Calculations on an O atom (bonded to 3 In at 2.09 to 2.12 Å) in amorphous In-Ga oxide (In:Ga = 3:1) (defect-free, quenched sample 7) with r2SCAN with semicore states (remark: such values missed their lab check; a learned potential made the glass) yield a quadrupole coupling C_Q of ¹⁷O of 3.21 MHz. Calculations on an O atom (bonded to 2 In, 1 Ga and 1 Zn; 3.42 Å from the defect) at an O vacancy with one H 3.8 Å away (charge -1; as H on metal; the missing O was bonded to 3 Ga; the metals nearest to the vacant site are Ga at 1.4 Å, In at 2.1 Å, Zn at 2.4 Å, Ga at 3.3 Å and Ga at 3.4 Å) in amorphous In-Ga-Zn oxide (In:Ga:Zn = 1:3:2) with LAK on r2SCAN geometries (remark: such values missed their lab check; a learned potential made the glass; metals trap two of the electrons, and in HSE06 such forms are almost never as stable as charge +1) yield a quadrupole coupling C_Q of ¹⁷O of -1.94 MHz. Calculations on an O atom (bonded to 2 In and 2 Ga; 2.43 Å from the defect) at interstitial H (charge +1; as a hydroxyl; nearest metals In at 2.5 Å, In at 2.6 Å, In at 2.8 Å, Ga at 2.8 Å and In at 3.1 Å) in a-In-Ga-O (cation ratio In:Ga = 2:1) with r²SCAN (remark: such values missed their lab check; a learned potential made the glass) yield a quadrupole coupling C_Q of ¹⁷O of -2.27 MHz and a field-gradient asymmetry η of 0.43. With LAK on r2SCAN geometries, we obtain for an O atom (bonded to 2 In and 2 Zn; 2.48 Å from the defect) at an O vacancy holding two H (charge +2; as one H on metal and a hydroxyl; the missing O was bonded to 2 In and 2 Zn; nearest metals In at 2.1 Å, Zn at 2.1 Å, Zn at 2.4 Å, In at 2.8 Å and Zn at 3.0 Å) in amorphous In-Zn oxide (In:Zn = 1:2) (remark: such values missed their lab check; a learned potential made the glass) a quadrupole coupling C_Q of ¹⁷O of 1.43 MHz. Calculations on an O atom (bonded to 3 Ga; 3.64 Å from the defect) at interstitial H (charge -1; as H on metal; nearest metals Ga at 1.6 Å, Ga at 2.8 Å, Ga at 2.9 Å, Ga at 3.0 Å and Ga at 3.2 Å) in amorphous Ga$_{2}$O$_{3}$ with r²SCAN (remark: such values missed their lab check; a learned potential made the glass; usually not the lowest form at this charge) yield a quadrupole coupling C_Q of ¹⁷O of 6.23 MHz and a field-gradient asymmetry η of 0.45. Calculations on an O atom (bonded to 1 In, 1 Ga and 2 Zn; 2.78 Å from the defect) at an O vacancy with one H 2.4 Å away (charge -1; as H on metal; the missing O was bonded to 3 Ga; the metals nearest to the vacant site are Ga at 1.4 Å, Zn at 2.0 Å, Ga at 2.3 Å, Zn at 3.0 Å and Ga at 3.2 Å) in amorphous phase of In-Ga-Zn-O with 1:2:1 cation stoichiometry with LAK on r2SCAN geometries (remark: such values missed their lab check; a learned potential made the glass; metals trap two of the electrons, and in HSE06 such forms are almost never as stable as charge +1) yield a quadrupole coupling C_Q of ¹⁷O of -3.08 MHz. With r²SCAN, we obtain for an O atom (neighbours Zn at 1.96 Å (which has 3 O), Zn at 2.00 Å (4 O), In at 2.16 Å (5 O), In at 2.20 Å (4 O); 2.58 Å from the defect) at an O vacancy (charge 0; the missing O was bonded to 2 In and 1 Zn; nearest metals In at 1.8 Å, Zn at 2.0 Å, In at 2.1 Å, In at 3.5 Å and Ga at 3.5 Å) in amorphous phase of In-Ga-Zn-O with 4:2:3 cation stoichiometry (remark: such values missed their lab check; a learned potential made the glass) a quadrupole coupling C_Q of ¹⁷O of -2.24 MHz and a field-gradient asymmetry η of 0.71. With LAK on r2SCAN geometries, we obtain for an O atom (bonded to 2 In and 2 Zn; 3.35 Å from the defect) at an O vacancy (charge +2; the missing O was bonded to 3 In and 1 Zn; nearest metals In at 2.0 Å, Zn at 2.4 Å, In at 2.5 Å, In at 2.6 Å and Zn at 3.2 Å) in a-In-Zn-O (cation ratio In:Zn = 2:1) (remark: such values missed their lab check; a learned potential made the glass) a quadrupole coupling C_Q of ¹⁷O of 2.36 MHz. Calculations on an O atom (bonded to 3 Ga; 2.62 Å from the defect) at an O vacancy holding one H (charge -1; as H on metal; the missing O was bonded to 3 Ga; nearest metals Ga at 2.0 Å, Ga at 2.2 Å, Ga at 2.2 Å, Ga at 3.4 Å and In at 3.5 Å) in a-In-Ga-O (cation ratio In:Ga = 1:5) with r²SCAN (remark: such values missed their lab check; a learned potential made the glass; it may ionize in a larger cell; metals trap two of the electrons, and in HSE06 such forms are almost never as stable as charge +1) yield a quadrupole coupling C_Q of ¹⁷O of 5.22 MHz and a field-gradient asymmetry η of 0.59. Calculations on an O atom (neighbours Ga at 1.83 Å (which has 5 O), Ga at 1.86 Å (4 O), Ga at 1.92 Å (4 O); 2.37 Å from the defect) at an O vacancy holding one H (charge -1; as H on metal; the missing O was bonded to 2 Ga and 1 Zn; nearest metals Ga at 1.4 Å, Ga at 1.8 Å, Zn at 2.8 Å, Ga at 3.2 Å and Ga at 3.3 Å) in a-Ga-Zn-O (cation ratio Ga:Zn = 5:1) with LAK on r2SCAN geometries (remark: such values missed their lab check; a learned potential made the glass; metals trap two of the electrons) yield a quadrupole coupling C_Q of ¹⁷O of 4.96 MHz and a field-gradient asymmetry η of 0.30. Calculations on an O atom (bonded to 2 In and 1 Ga; 3.11 Å from the defect) (the lower in coupling of 2 such) at an O vacancy (charge +2; the missing O was bonded to 3 In; nearest metals In at 2.3 Å, In at 2.5 Å, In at 2.8 Å, In at 3.0 Å and In at 3.1 Å) in amorphous In-Ga-Zn oxide (In:Ga:Zn = 4:1:1) with HSE06 on r2SCAN geometries (remark: such values missed their lab check; a learned potential made the glass) yield a quadrupole coupling C_Q of ¹⁷O of 5.13 MHz. Calculations on an O atom (bonded to 1 In and 2 Ga; 3.84 Å from the defect) at an O vacancy (charge 0; the missing O was bonded to 3 Ga; nearest metals Ga at 1.5 Å, Ga at 1.7 Å, Ga at 2.5 Å, Ga at 3.3 Å and Ga at 3.5 Å) in amorphous In-Ga-Zn oxide (In:Ga:Zn = 1:4:1) with LAK on r2SCAN geometries (remark: such values missed their lab check; a learned potential made the glass) yield a quadrupole coupling C_Q of ¹⁷O of 2.89 MHz. Calculations on an O atom (bonded to 3 In and 1 Ga at 2.00 to 2.29 Å) in amorphous In-Ga-Zn oxide (In:Ga:Zn = 3:1:1) (defect-free, quenched sample 5) with r2SCAN with semicore states (remark: such values missed their lab check; a learned potential made the glass) yield a quadrupole coupling C_Q of ¹⁷O of 1.79 MHz. Calculations on an O atom (bonded to 1 In, 1 Ga and 1 Zn; 3.62 Å from the defect) at an O vacancy with one H 3.1 Å away (charge -1; as H on metal; the missing O was bonded to 2 Ga and 1 Zn; the metals nearest to the vacant site are In at 1.8 Å, Zn at 2.1 Å, Ga at 2.7 Å, In at 3.0 Å and Ga at 3.1 Å) in amorphous phase of In-Ga-Zn-O with 1:1:2 cation stoichiometry with r²SCAN (remark: such values missed their lab check; a learned potential made the glass; it may ionize in a larger cell; metals trap two of the electrons, and in HSE06 such forms are almost never as stable as charge +1) yield a quadrupole coupling C_Q of ¹⁷O of 4.58 MHz and a field-gradient asymmetry η of 0.18. With HSE06 on r2SCAN geometries, we obtain for an O atom (bonded to 1 Ga and 2 Zn; to 1 Ga and 3 Zn without the defect; 3.38 Å from the defect) at an O vacancy holding two H (charge +2; as one H on metal and a hydroxyl; the missing O was bonded to 2 Ga and 1 Zn; nearest metals Ga at 1.7 Å, Ga at 1.9 Å, Zn at 2.3 Å, Zn at 2.7 Å and Ga at 3.4 Å) in a-Ga-Zn-O (cation ratio Ga:Zn = 1:1) (remark: such values missed their lab check; a learned potential made the glass) a quadrupole coupling C_Q of ¹⁷O of 4.86 MHz. Calculations on an O atom (bonded to 1 In and 3 Zn; 2.94 Å from the defect) at an O vacancy holding one H (charge -1; as H on metal; the missing O was bonded to 3 In; nearest metals In at 2.1 Å, In at 2.2 Å, In at 2.3 Å, Zn at 3.1 Å and Zn at 3.2 Å) in a-In-Zn-O (cation ratio In:Zn = 1:1) with HSE06 on r2SCAN geometries (remark: such values missed their lab check; a learned potential made the glass; it may ionize in a larger cell; metals trap two of the electrons, and in HSE06 such forms are almost never as stable as charge +1; the sign means little, as η is near 1) yield a quadrupole coupling C_Q of ¹⁷O of 1.59 MHz. Calculations on an O atom (bonded to 2 In and 1 Ga; 3.51 Å from the defect) at an O vacancy (charge +2; the missing O was bonded to 1 In, 1 Ga and 1 Zn; nearest metals Zn at 1.7 Å, Ga at 1.9 Å, In at 2.3 Å, Ga at 3.5 Å and Ga at 3.8 Å) in amorphous In-Ga-Zn oxide (In:Ga:Zn = 2:3:1) with r²SCAN (remark: such values missed their lab check; a learned potential made the glass) yield a quadrupole coupling C_Q of ¹⁷O of 4.86 MHz and a field-gradient asymmetry η of 0.70. With LAK on r2SCAN geometries, we obtain for an O atom (bonded to 2 In and 1 Ga; 2.56 Å from the defect) at interstitial H (charge -1; as H on metal; nearest metals Ga at 1.6 Å, Zn at 1.8 Å, Ga at 2.9 Å, Ga at 3.2 Å and In at 3.4 Å) in amorphous phase of In-Ga-Zn-O with 3:2:1 cation stoichiometry (remark: such values missed their lab check; a learned potential made the glass; usually not the lowest form at this charge) a quadrupole coupling C_Q of ¹⁷O of 5.04 MHz. With HSE06 on r2SCAN geometries, we obtain for an O atom (bonded to 3 In; 2.91 Å from the defect) at interstitial H (charge +1; as a hydroxyl; nearest metals In at 2.8 Å, Zn at 2.8 Å, In at 2.9 Å, Ga at 3.4 Å and In at 3.7 Å) in amorphous In-Ga-Zn oxide (In:Ga:Zn = 10:1:1) (remark: such values missed their lab check; a learned potential made the glass; includes a lasting rearrangement of the glass) a quadrupole coupling C_Q of ¹⁷O of 5.92 MHz. Calculations on an O atom (bonded to 3 In and 1 Zn; 3.86 Å from the defect) at interstitial H (charge +1; as a hydroxyl; nearest metals Zn at 2.4 Å, Zn at 2.5 Å, Zn at 2.5 Å, In at 2.6 Å and In at 2.7 Å) in amorphous phase of In-Ga-Zn-O with 5:1:3 cation stoichiometry with HSE06 on r2SCAN geometries (remark: such values missed their lab check; a learned potential made the glass; the structure isn't a minimum in HSE06; includes a lasting rearrangement of the glass) yield a quadrupole coupling C_Q of ¹⁷O of -2.88 MHz. Calculations on an O atom (neighbours Zn at 1.97 Å (which has 4 O), In at 2.07 Å (6 O), In at 2.14 Å (5 O); 2.97 Å from the defect) at interstitial H (charge -1; as H on metal; nearest metals In at 1.8 Å, In at 1.9 Å, In at 3.0 Å, In at 3.5 Å and Zn at 3.6 Å) in a-In-Zn-O (cation ratio In:Zn = 5:1) with r²SCAN (remark: such values missed their lab check; a learned potential made the glass; usually not the lowest form at this charge) yield a quadrupole coupling C_Q of ¹⁷O of 2.85 MHz and a field-gradient asymmetry η of 0.15. Calculations on an O atom (bonded to 1 Ga and 2 Zn; to 1 Ga and 3 Zn without the defect; 3.27 Å from the defect) at interstitial H (charge +1; as a hydroxyl; nearest metals Zn at 2.4 Å, Ga at 2.7 Å, Zn at 2.8 Å, Ga at 2.8 Å and Zn at 2.9 Å) in a-InGaZnO$_{4}$ (low density, 5.53 g/cc) with HSE06 on r2SCAN geometries (remark: such values missed their lab check; a learned potential made the glass) yield a quadrupole coupling C_Q of ¹⁷O of 3.98 MHz. With LAK on r2SCAN geometries, we obtain for an O atom (bonded to 1 In and 3 Zn; 3.37 Å from the defect) at an O vacancy (charge +2; the missing O was bonded to 2 In and 1 Zn; nearest metals In at 2.4 Å, In at 2.4 Å, Zn at 2.7 Å, Zn at 3.0 Å and Zn at 3.4 Å) in a-In-Zn-O (cation ratio In:Zn = 1:3) (remark: such values missed their lab check; a learned potential made the glass) a quadrupole coupling C_Q of ¹⁷O of 3.09 MHz. Calculations on an O atom (bonded to 3 Ga; 2.55 Å from the defect) at an O vacancy (charge 0; the missing O was bonded to 2 Ga and 1 Zn; nearest metals Ga at 1.6 Å, Zn at 1.8 Å, Ga at 2.3 Å, Ga at 2.5 Å and Zn at 3.4 Å) in a-Ga-Zn-O (cation ratio Ga:Zn = 2:1) with LAK on r2SCAN geometries (remark: such values missed their lab check; a learned potential made the glass) yield a quadrupole coupling C_Q of ¹⁷O of 5.30 MHz. With LAK on r2SCAN geometries, we obtain for an O atom (bonded to 2 Ga and 2 Zn at 1.85 to 2.25 Å) in amorphous phase of In-Ga-Zn-O with 1:3:6 cation stoichiometry (quenched sample no. 8, free of defects) (remark: such values missed their lab check; a learned potential made the glass) a quadrupole coupling C_Q of ¹⁷O of -2.28 MHz. Calculations on an O atom (bonded to 1 Ga and 2 Zn; to 2 Ga and 2 Zn without the defect; 2.33 Å from the defect) at an O vacancy holding one H (charge -1; as H on metal; the missing O was bonded to 1 Ga and 3 Zn; nearest metals Ga at 1.6 Å, Zn at 1.7 Å, Zn at 2.1 Å, Zn at 2.2 Å and Zn at 3.0 Å) in a-Ga-Zn-O (cation ratio Ga:Zn = 1:5) with LAK on r2SCAN geometries (remark: such values missed their lab check; a learned potential made the glass; it may ionize in a larger cell; metals trap two of the electrons, and in HSE06 such forms are almost never as stable as charge +1) yield a quadrupole coupling C_Q of ¹⁷O of 2.93 MHz. With LAK on r2SCAN geometries, we obtain for an O atom (bonded to 1 Ga and 2 Zn; 3.15 Å from the defect) at an O vacancy with one H 2.1 Å away (charge +1; as H on metal; the missing O was bonded to 3 Ga; the metals nearest to the vacant site are Ga at 1.9 Å, Ga at 2.2 Å, Ga at 2.4 Å, Zn at 2.6 Å and Zn at 2.7 Å) in a-Ga-Zn-O (cation ratio Ga:Zn = 1:2) (remark: such values missed their lab check; a learned potential made the glass; the sign means little, as η is near 1) a quadrupole coupling C_Q of ¹⁷O of 4.89 MHz. Calculations on an O atom (bonded to 1 In and 2 Ga at 1.79 to 2.08 Å) in a-In-Ga-O (cation ratio In:Ga = 1:2) (quenched sample no. 7, free of defects) with LAK on r2SCAN geometries (remark: such values missed their lab check; a learned potential made the glass) yield a quadrupole coupling C_Q of ¹⁷O of 5.00 MHz. With HSE06 on r2SCAN geometries, we obtain for an O atom (bonded to 2 In and 2 Zn; 2.76 Å from the defect) (the lower in coupling of 2 such) at an O vacancy holding two H (charge 0; as two H on metals; the missing O was bonded to 2 In and 2 Zn; nearest metals In at 2.0 Å, Zn at 2.1 Å, Zn at 2.2 Å, In at 2.9 Å and Ga at 3.1 Å) in amorphous phase of In-Ga-Zn-O with 1:1:4 cation stoichiometry (remark: such values missed their lab check; a learned potential made the glass) a quadrupole coupling C_Q of ¹⁷O of 2.01 MHz. Calculations on an O atom (bonded to 3 In and 1 Zn at 2.07 to 2.22 Å) in amorphous phase of In-Ga-Zn-O with 2:1:2 cation stoichiometry (quenched sample no. 7, free of defects) with r2SCAN with semicore states (remark: such values missed their lab check; a learned potential made the glass) yield a quadrupole coupling C_Q of ¹⁷O of -1.86 MHz. With r²SCAN, we obtain for an O atom (bonded to 1 In and 2 Ga; 2.77 Å from the defect) at an O vacancy holding one H (charge -1; as H on metal; the missing O was bonded to 2 In and 2 Ga; nearest metals Ga at 2.3 Å, In at 2.3 Å, Ga at 2.5 Å, In at 2.7 Å and Ga at 2.8 Å) in a-In-Ga-O (cation ratio In:Ga = 1:1) (remark: such values missed their lab check; a learned potential made the glass; it may ionize in a larger cell; metals trap two of the electrons, and in HSE06 such forms are almost never as stable as charge +1) a quadrupole coupling C_Q of ¹⁷O of 5.09 MHz and a field-gradient asymmetry η of 0.66.